First-principles data

Crystal	System	Method	Remark	Result
hydroxylated monoclinic HfO2(-111), with 2.3 terminal OH and 2.3 bridging OH per nm²	surface Hf atom (bonded to 6 O, and to Se of the adsorbate; 1.8 Å below the adsorbate-free surface's top heavy atom) beside intact adsorbed H2Se, coverage 0.76 per nm²	PBEsol ΔSCF on r²SCAN+rVV10 geometries	its lab check passed, but had no case like this; its calibration, in a metal, may not carry over; at best metastable, as a reacted form is lower; less sure for a transition metal in a compound	BE(Hf 4f7/2) relative to E_vac of the surface prior to adsorption (single-line experimental calibration) 21.09 eV
SiO2(101) (α-cristobalite, single SiOH: 4.9 nm⁻²)	Hf atom (in C6H17HfN2S; bonded to 2 N and S, and to 2 O of the surface) of the adsorbed product of the step O-Hf(NEtMe)3* + H2S → O-Hf(NEtMe)2(SH)* + HNEtMe (earlier: Hf(NEtMe)4 binds at O-H and loses NEtMe as HNEtMe), adsorbed at an areal density of 0.61/nm²	PBEsol ΔSCF on r²SCAN+rVV10 geometries	its lab check passed, but had no case like this; its calibration, in a metal, may not carry over; the product may have lower forms; less sure for a transition metal in a compound	BE(Hf 4f7/2) relative to E_vac of the surface prior to adsorption (single-line experimental calibration) 20.73 eV
AlN (10-10) face with all top aluminum sites singly occupied by NH2 and all top nitrogen sites singly occupied by hydrogen	Hf atom (bonded to 4 N, and to N of the surface) of intact adsorbed Hf(NMe2)4, adsorbed at an areal density of 1.08/nm²	HSE06 ΔSCF on r²SCAN+rVV10 geometries	its lab check passed, but had no case like this; its calibration, in a metal, may not carry over; less sure for a transition metal in a compound	BE(Hf 4f7/2) relative to E_vac of the surface prior to adsorption (single-line experimental calibration) 18.92 eV
bare a-InGaZnO4 surface	Hf atom (in C4H12HfN2; bonded to 2 N, and to 3 O of the surface) of the adsorbed product of the step Hf(NMe2)3* → Hf(NMe2)2* + NMe2* (earlier: Hf(NMe2)4 dissociates at its bond to NMe2), adsorbed at an areal density of 0.86/nm²	PBEsol ΔSCF on r²SCAN+rVV10 geometries	its lab check passed, but had no case like this; one small patch, and a learned potential made the glass; its calibration, in a metal, may not carry over; the product may have lower forms; less sure for a transition metal in a compound	BE(Hf 4f7/2) relative to E_vac of the surface prior to adsorption (single-line experimental calibration) 20.89 eV
bare β-Si3N4(10-10)	Hf atom (bonded to 4 N, and to N of the surface) of intact adsorbed Hf(NMe2)4, coverage 0.76 per nm²	PBEsol ΔSCF on r²SCAN+rVV10 geometries	its lab check passed, but had no case like this; its calibration, in a metal, may not carry over; at best metastable, as a reacted form is lower; a bond of the surface opens; less sure, as electrons probably drifted into a level that the hole pulls down; less sure for a transition metal in a compound	BE(Hf 4f7/2) relative to E_vac of the surface prior to adsorption (single-line experimental calibration) 22.30 eV
bare NiSi(010), in the setting Pnma, whose b is the shortest axis	Hf atom (bonded to 3 N and 5 C) of intact adsorbed HfCp(NMe2)3, coverage 0.44 per nm²	RPBE ΔSCF on r²SCAN+rVV10 geometries	its lab check passed, but had no case like this; the thin slab distorts; the surface is metastable, as it has a lower form; its calibration, in a metal, may not carry over; less sure for a transition metal in a compound	binding energy of the Hf 4f7/2 photoemission line (zero at the Fermi level, calibrated using one measured line) 16.02 eV
uncovered (111) face of In2O3 in its bixbyite form	Hf atom (bonded to 4 N, and to O of the surface) of intact adsorbed Hf(NMe2)4, adsorbed at an areal density of 0.56/nm²	r²SCAN ΔSCF on r²SCAN+rVV10 geometries	its lab check passed, but had no case like this; its calibration, in a metal, may not carry over; less sure for a transition metal in a compound	BE(Hf 4f7/2) relative to E_vac of the surface prior to adsorption (single-line experimental calibration) 20.95 eV
Ru(0001) surface with a monolayer of hydrogen adsorbed at fcc hollow sites	Hf atom (in C8H21HfO4; bonded to 4 O, and to 3 Ru of the surface) of reacted Hf(OEt)4 (turned into C8H21HfO4 (with H from the slab, on Ru)), adsorbed at an areal density of 0.63/nm²	r²SCAN ΔSCF on r²SCAN+rVV10 geometries	its lab check passed, but had no case like this; its calibration, in a metal, may not carry over; other products may be lower; less sure for a transition metal in a compound	binding energy of the Hf 4f7/2 photoemission line (zero at the Fermi level, calibrated using one measured line) 15.53 eV